Relaxed structures from a DFT study of Al(N(CH3)2)2 adsorbed on Al-terminated Ni2Al3(10-11)

They can include metastable forms and reference structures, such as a clean host or a free molecule. Learned potentials proposed many of the starting structures, and made any amorphous part.

A slab (Al61C4H12N2Ni30), relaxed in rev-vdW-DF2 with the first 50 atoms held:
109
Lattice="11.7163 0 0 -5.5533 10.3166 0 0 0 27.5" pbc="T T F"
Al 5.361 1.13 6
Al 1.908 3.193 6
Al -1.546 5.256 6
Al 6.716 7.32 6
Al 3.262 9.383 6
Al 2.685 0.572 6.108
Al 8.154 1.882 6.054
Al -0.769 2.635 6.108
Al 4.7 3.946 6.054
Al 7.493 4.698 6.108
Al 1.246 6.009 6.054
Al 4.039 6.762 6.108
Al -2.208 8.072 6.054
Al 0.585 8.825 6.108
Al 6.055 10.136 6.054
Ni 9.837 0.777 7.418
Ni 6.383 2.841 7.418
Ni 2.929 4.904 7.418
Ni -0.524 6.967 7.418
Ni -3.978 9.031 7.418
Ni 7.162 0.221 7.528
Ni 3.708 2.284 7.528
Ni 0.254 4.348 7.528
Ni -3.2 6.411 7.528
Ni 5.063 8.474 7.528
Al 2.598 0.427 8.839
Al -0.856 2.49 8.839
Al 7.407 4.553 8.839
Al 3.953 6.617 8.839
Al 0.499 8.68 8.839
Al 5.391 1.179 8.892
Al 8.184 1.932 8.946
Al 1.937 3.243 8.892
Al 4.73 3.995 8.946
Al -1.517 5.306 8.892
Al 1.276 6.059 8.946
Al 6.746 7.369 8.892
Al -2.178 8.122 8.946
Al 3.292 9.433 8.892
Al 6.085 10.185 8.946
Ni 7.074 0.074 10.257
Ni 3.62 2.138 10.257
Ni 0.166 4.201 10.257
Ni -3.287 6.264 10.257
Ni 4.975 8.328 10.257
Ni 0.945 1.582 10.366
Ni 9.207 3.645 10.366
Ni 5.753 5.708 10.366
Ni 2.299 7.771 10.366
Ni -1.155 9.835 10.366
Al 8.094 1.807 11.631
Al 1.209 5.919 11.632
Al -2.265 7.992 11.622
Al 6.012 10.047 11.623
Al -0.842 2.499 11.699
Al 4.638 3.841 11.693
Al 7.414 4.559 11.697
Al 3.954 6.626 11.698
Al 0.5 8.695 11.698
Al 2.628 0.476 11.756
Al 5.422 1.214 11.793
Al 1.953 3.285 11.794
Al -1.491 5.344 11.766
Al 6.762 7.397 11.773
Al 3.313 9.473 11.766
Ni 9.858 0.868 13.249
Ni 0.842 1.356 13.204
Ni 9.124 3.456 13.174
Ni 5.662 5.555 13.173
Ni -0.453 7.029 13.25
Ni 2.173 7.609 13.173
Ni -3.955 9.069 13.241
Ni -1.303 9.636 13.203
Ni 6.407 2.958 13.277
Ni 3.023 4.979 13.279
Al 7.956 1.634 14.394
Al -0.699 2.677 14.446
Al 7.585 4.783 14.428
Al 1.124 5.72 14.396
Al 4.07 6.881 14.429
Al -2.386 7.716 14.356
Al 0.59 8.91 14.444
Al 5.827 9.81 14.357
Al 5.273 1.152 14.492
Al 1.966 3.127 14.497
Al -1.499 5.2 14.47
Al 6.696 7.287 14.506
Al 3.192 9.397 14.471
Al 2.572 0.379 14.638
Al 4.711 3.958 14.683
Al 3.611 2.131 16.244
N 2.655 0.512 16.749
N 4.579 3.727 16.784
H 0.762 1.454 16.934
H -1.16 9.624 16.929
H 6.457 2.755 16.969
H 2.849 4.941 16.982
H -2.703 8.764 17.259
H -4.799 10.003 17.263
C 1.327 0.625 17.387
H 6.472 4.492 17.412
H 4.386 5.758 17.416
C -2.157 9.719 17.384
C 5.886 3.557 17.457
C 3.828 4.805 17.464
H 1.429 0.818 18.47
H 5.743 3.293 18.521
H 3.667 4.555 18.528
H -2.036 9.899 18.466

A slab (Al61C4H12N2Ni30), relaxed in rev-vdW-DF2 with the first 50 atoms held:
109
Lattice="11.7163 0 0 -5.5533 10.3166 0 0 0 27.5" pbc="T T F"
Al 5.361 1.13 6
Al 1.908 3.193 6
Al -1.546 5.256 6
Al 6.716 7.32 6
Al 3.262 9.383 6
Al 2.685 0.572 6.108
Al 8.154 1.882 6.054
Al -0.769 2.635 6.108
Al 4.7 3.946 6.054
Al 7.493 4.698 6.108
Al 1.246 6.009 6.054
Al 4.039 6.762 6.108
Al -2.208 8.072 6.054
Al 0.585 8.825 6.108
Al 6.055 10.136 6.054
Ni 9.837 0.777 7.418
Ni 6.383 2.841 7.418
Ni 2.929 4.904 7.418
Ni -0.524 6.967 7.418
Ni -3.978 9.031 7.418
Ni 7.162 0.221 7.528
Ni 3.708 2.284 7.528
Ni 0.254 4.348 7.528
Ni -3.2 6.411 7.528
Ni 5.063 8.474 7.528
Al 2.598 0.427 8.839
Al -0.856 2.49 8.839
Al 7.407 4.553 8.839
Al 3.953 6.617 8.839
Al 0.499 8.68 8.839
Al 5.391 1.179 8.892
Al 8.184 1.932 8.946
Al 1.937 3.243 8.892
Al 4.73 3.995 8.946
Al -1.517 5.306 8.892
Al 1.276 6.059 8.946
Al 6.746 7.369 8.892
Al -2.178 8.122 8.946
Al 3.292 9.433 8.892
Al 6.085 10.185 8.946
Ni 7.074 0.074 10.257
Ni 3.62 2.138 10.257
Ni 0.166 4.201 10.257
Ni -3.287 6.264 10.257
Ni 4.975 8.328 10.257
Ni 0.945 1.582 10.366
Ni 9.207 3.645 10.366
Ni 5.753 5.708 10.366
Ni 2.299 7.771 10.366
Ni -1.155 9.835 10.366
Al 1.202 5.913 11.644
Al -2.255 7.993 11.624
Al 5.992 10.051 11.645
Al 2.617 0.444 11.695
Al 5.425 1.236 11.745
Al 8.083 1.804 11.709
Al -0.853 2.521 11.71
Al 4.665 3.846 11.709
Al 3.978 6.634 11.711
Al 0.506 8.705 11.695
Al 1.966 3.287 11.753
Al 7.418 4.573 11.778
Al -1.485 5.347 11.752
Al 6.767 7.417 11.752
Al 3.317 9.479 11.753
Ni 0.847 1.411 13.128
Ni 2.196 7.604 13.128
Ni 9.109 3.453 13.221
Ni 5.631 5.53 13.222
Ni -1.286 9.614 13.2
Ni 9.867 0.857 13.269
Ni 2.987 4.967 13.269
Ni -0.449 7.063 13.251
Ni -3.929 9.143 13.252
Ni 6.452 2.953 13.46
Al -2.457 7.654 14.339
Al 2.733 0.689 14.431
Al 5.344 1.093 14.371
Al 1.835 3.197 14.44
Al -1.395 5.183 14.428
Al 1.161 5.827 14.441
Al 6.579 7.418 14.429
Al 0.665 8.918 14.433
Al 3.298 9.322 14.44
Al 5.935 9.974 14.442
Al -0.73 2.634 14.458
Al 7.694 5.035 14.515
Al 4.02 6.796 14.459
Al 8.071 1.558 14.648
Al 4.454 3.714 14.646
Al 6.732 3.42 16.092
N 7.87 1.963 16.687
N 4.907 3.722 16.686
H 9.522 3.298 16.842
H 5.286 5.81 16.854
H 6.382 0.477 17.026
H 4.319 1.7 17.01
H 9.869 1.608 17.339
H 3.636 5.301 17.345
C 9.112 2.414 17.354
C 4.707 5.024 17.36
C 7.294 0.868 17.496
C 4.223 2.685 17.488
H 8.009 0.03 17.582
H 3.145 2.909 17.573
H 8.917 2.684 18.407
H 5.035 4.976 18.413
H 7.052 1.227 18.514
H 4.653 2.639 18.506

A slab (Al61C4H12N2Ni30), relaxed in rev-vdW-DF2 with the first 50 atoms held:
109
Lattice="11.7163 0 0 -5.5533 10.3166 0 0 0 27.5" pbc="T T F"
Al 5.361 1.13 6
Al 1.908 3.193 6
Al -1.546 5.256 6
Al 6.716 7.32 6
Al 3.262 9.383 6
Al 2.685 0.572 6.108
Al 8.154 1.882 6.054
Al -0.769 2.635 6.108
Al 4.7 3.946 6.054
Al 7.493 4.698 6.108
Al 1.246 6.009 6.054
Al 4.039 6.762 6.108
Al -2.208 8.072 6.054
Al 0.585 8.825 6.108
Al 6.055 10.136 6.054
Ni 9.837 0.777 7.418
Ni 6.383 2.841 7.418
Ni 2.929 4.904 7.418
Ni -0.524 6.967 7.418
Ni -3.978 9.031 7.418
Ni 7.162 0.221 7.528
Ni 3.708 2.284 7.528
Ni 0.254 4.348 7.528
Ni -3.2 6.411 7.528
Ni 5.063 8.474 7.528
Al 2.598 0.427 8.839
Al -0.856 2.49 8.839
Al 7.407 4.553 8.839
Al 3.953 6.617 8.839
Al 0.499 8.68 8.839
Al 5.391 1.179 8.892
Al 8.184 1.932 8.946
Al 1.937 3.243 8.892
Al 4.73 3.995 8.946
Al -1.517 5.306 8.892
Al 1.276 6.059 8.946
Al 6.746 7.369 8.892
Al -2.178 8.122 8.946
Al 3.292 9.433 8.892
Al 6.085 10.185 8.946
Ni 7.074 0.074 10.257
Ni 3.62 2.138 10.257
Ni 0.166 4.201 10.257
Ni -3.287 6.264 10.257
Ni 4.975 8.328 10.257
Ni 0.945 1.582 10.366
Ni 9.207 3.645 10.366
Ni 5.753 5.708 10.366
Ni 2.299 7.771 10.366
Ni -1.155 9.835 10.366
Al 8.111 1.794 11.622
Al 4.64 3.87 11.632
Al -2.245 7.983 11.632
Al 5.997 10.055 11.622
Al 2.6 0.442 11.698
Al 7.42 4.562 11.699
Al 1.184 5.905 11.693
Al 3.96 6.622 11.698
Al 0.501 8.689 11.698
Al 5.412 1.22 11.766
Al -0.827 2.539 11.755
Al 1.968 3.277 11.793
Al -1.501 5.349 11.793
Al 6.771 7.407 11.766
Al 3.308 9.46 11.773
Ni 9.86 0.816 13.241
Ni 0.796 1.383 13.201
Ni 6.404 2.932 13.249
Ni 9.103 3.42 13.203
Ni 5.67 5.519 13.174
Ni 2.208 7.617 13.173
Ni -3.907 9.092 13.25
Ni -1.281 9.672 13.174
Ni 2.951 5.022 13.279
Ni -0.431 7.043 13.278
Al 2.689 0.656 14.444
Al 7.927 1.557 14.357
Al 4.502 3.697 14.394
Al 7.563 4.739 14.447
Al 4.131 6.845 14.429
Al -2.331 7.782 14.396
Al 0.616 8.944 14.429
Al 5.876 9.78 14.356
Al 5.292 1.143 14.471
Al 1.819 3.214 14.494
Al -1.488 5.19 14.493
Al 6.763 7.263 14.471
Al 3.242 9.35 14.505
Al -0.884 2.443 14.636
Al 1.253 6.024 14.685
Al 0.158 4.193 16.243
N -0.802 2.577 16.747
N 1.116 5.793 16.788
H 0.935 1.368 16.935
H 9.02 3.519 16.931
H 2.997 4.828 16.98
H -0.623 6.995 16.982
H 11.104 0.512 17.259
H 9.011 1.751 17.258
C -0.064 1.465 17.386
C 9.584 2.69 17.383
H 3.004 6.567 17.417
H 0.907 7.824 17.417
C 2.421 5.63 17.465
C 0.357 6.867 17.465
H 0.054 1.648 18.469
H 9.686 2.881 18.466
H 2.278 5.369 18.529
H 0.196 6.617 18.529
